Simulation summary

At the DFT (PBEsol) level, Sc2TiGeN [P4/mmm] shows a volume of 15.2 Å³/atom.
At the DFT (PBEsol) level, La2MnO2 [I4/mmm] (remark: not the ground state) shows a transverse speed of sound in a polycrystal of 1.905 km/s and an elastic Debye temperature of 227.5 K.
At the r2SCAN meta-GGA level, LiIrSe2 [R-3m] (+1.5% (11-20) biaxial strain) shows a lowest optical phonon at the zone centre (negative if imaginary) of 12.81 cm⁻¹.
At the vdW-DF-cx level, LiVCoAl [F-43m] (+1.2% (001) biaxial strain) shows a lowest optical phonon at the zone centre (negative if imaginary) of 229.5 cm⁻¹.